DFT results

Sr5Ga5Bi (space group P-6m2, No. 187) by r2SCAN => ρλ along the worst axis 159 ×10⁻¹⁶ Ω m²
Ca2Ni5Zn5 (space group Pmmm, No. 47) by r2SCAN => ρλ along the worst axis 21.4 ×10⁻¹⁶ Ω m²
Th2CoNiSi4 (space group Amm2, No. 38) by r2SCAN => ρλ along the worst axis 26.4 ×10⁻¹⁶ Ω m²
Zr3Pt12Al (space group P4/mmm, No. 123) by r2SCAN => ρλ along the worst axis 40.5 ×10⁻¹⁶ Ω m²